We ran DFT-PBEsol on neutral oxygen in an interstitial position (O_i) in wurtzite copper hydride (48-atom cell) and found that its largest shift of a host atom is 0.833 Å.

We ran DFT (r2SCAN) on a neutral vacant oxygen site (VO) (site 6 of 8) in In2Mg3O8Si (space group P1) (28-atom cell) and found that its largest shift of a host atom is 0.493 Å.

We ran r2SCAN+rVV10 on a neutral Mo interstitial in Mo2S3Te (space group P3m1) (24-atom cell) (remark: doubtful: the cells may differ in a second way, such as a distortion that only some of them made, so their differences needn't come from the stated change) and found that its largest shift of a host atom is 1.003 Å.

We ran DFT-PBE on neutral lithium in an interstitial position (Li_i) in AlN3Sc2 (space group Immm) (30-atom cell) and found that its largest shift of a host atom is 0.345 Å.

When a neutral vacant oxygen site (VO) (site 2 of 3) in O6Pb2SnTi (space group I4mm) (30-atom cell) is calculated with DFT-PBEsol, the largest shift of a host atom is 0.631 Å.

When a neutral Mg interstitial in rock-salt MgSe (space group Fm-3m) (32-atom cell) is calculated with DFT-PBEsol, the largest shift of a host atom is 0.441 Å.

We ran DFT-PBE on the neutral tellurium self-interstitial (Te_i) in palladium ditelluride (space group Pa-3) (24-atom cell) and found that its largest shift of a host atom is 1.405 Å.

We ran r2SCAN+rVV10 on the neutral selenium self-interstitial (Se_i) in palladium diselenide (space group Pbca) (24-atom cell) and found that its largest shift of a host atom is 0.975 Å.

When neutral copper in an interstitial position (Cu_i) in GaHg4O8V (space group F222) (28-atom cell) is calculated with DFT-PBEsol, the largest shift of a host atom is 0.601 Å.

We ran DFT (LDA) on a neutral As interstitial in In2GaP2As (space group Imm2) (30-atom cell) and found that its largest shift of a host atom is 1.308 Å.

We ran r2SCAN+D3(BJ) on a neutral Cu interstitial in 1T-TiS2 (space group P-3m1) (27-atom cell) and found that its largest shift of a host atom is 0.115 Å.

When a neutral In interstitial in In6Al (space group C2/m) (35-atom cell) is calculated with DFT-PBE, the largest shift of a host atom is 0.607 Å.